Simulation summary

Calculations on NF3 on an a-HfO2 slab with a surface density of 6.7 F per nm² (coverage 0.84 per nm², reacted: split into NO (with O from the surface, unbound) and 3 × F (on Hf), 3 F-N bonds opened) with r2SCAN+rVV10 (remark: not checked against measurements; one small patch, and a learned potential made the glass; the surface is metastable, as it has a lower form; other products may be lower) yield an energy of reactive adsorption from the gas phase, negative for exothermic adsorption of -5.13 eV.
Calculations on SiH2Cl2 adsorbed on GaN(10-10), with one F on each top Ga and one H on each top N (coverage 1.01 per nm², reacted: split into SiH2FCl (with F from the surface, unbound) and Cl (on Ga), 1 Si-Cl bond opened) with r2SCAN+rVV10 (remark: not checked against measurements; other products may be lower) yield an energy of reactive adsorption from the gas phase, negative for exothermic adsorption of -1.36 eV.
With HSE06-D3//r2SCAN+rVV10, we obtain for GaMe3 adsorbed on bare Si(111), with adatoms and rest atoms (2×2) (coverage 0.65 per nm², reacted: split into GaC2H6 (on Si) and CH3 (on Si), 1 Ga-C bond opened) (remark: the same calculation in r2SCAN+rVV10 missed its lab check; other products may be lower) an energy of reactive adsorption from the gas phase, negative for exothermic adsorption of -2.76 eV.
Calculations on WF6 adsorbed on the clean m-ZrO2(001) surface (coverage 0.93 per nm², reacted: split into WOF4 (with O from the surface, on O and Zr) and 2 × F (on Zr), 2 W-F bonds opened) with r2SCAN+rVV10 (remark: not checked against measurements; the surface is metastable, as it has a lower form; other products may be lower) yield an energy of reactive adsorption from the gas phase, negative for exothermic adsorption of -5.39 eV.